Q: What does SCAN give for In4CN3 (Pm-3m) (same cell size and shape as Hf4CN3)?
A: The calculated bandgap energy is 0.0 eV.

Q: What does DFT (PBE) give for Au2Sb (P4/nmm) (same cell size and shape as Cu2Sb)?
A: The calculated bandgap energy is 0.0 eV.

Q: What does DFT (PBEsol) give for Pd3AuCu4 (Pmm2) (-1% uniaxial strain along [001])?
A: The calculated bandgap energy is 0.0 eV.

Task: estimate the HSE06 hybrid DFT result for GaLiAsCl (I212121).
Answer: calculated bandgap energy 1.9 eV